crystal & symmetry & case & functional & remark & result & expt. \\
\hline
rock-salt PbSe & Fm-3m & (001) surface, 18.6 Å film & LDA & - & electron affinity (EA) 4.06 eV & PbSe (Fm-3m): electron affinity 4.2 eV \\
(110) Hf3C2N surface & I4/mmm & 4.6 Å film & GGA-PBEsol & - & average nearest-neighbor distance 2.192 angstrom; film thickness (nucleus to nucleus) 2.293 angstrom; minimum interatomic distance 2.145 angstrom & - \\
Na4Mg4SbP3 & Cm & - & GGA-PBEsol & - & polycrystalline transverse sound velocity 2.711 km/s; Debye temperature from elastic wave velocities 301.7 K & - \\
NiCuAl & P3m1 & - & PET-OMat-S (machine-learned potential) & - & cell volume per atom 12.4 Å³/atom & - \\
GaAlN2 & P-4m2 & - & vdW-DF-C09 & - & calculated widest band gap in the vicinity of the Fermi level 2.855 eV; calculated electronic gap between occupied and empty levels 2.855 eV & - \\
Sc2LaAlO6 & R3 & Cd(Al) center, 1 in 4 & GGA-PBE & - & substitution energy E_sub 5.78 eV & - \\
WMoTe4 & Pmmn & - & GGA-PBE & doubtful: it includes the strain energy of another functional's geometry & ΔH_f -0.11 eV/atom & - \\
rock-salt silver chloride & Fm-3m & - & PET-MAD-S 1.6 (machine-learned potential) & - & ΔH_f -0.64 eV/atom & formation enthalpy -127 kJ/mol (298.15 K) \\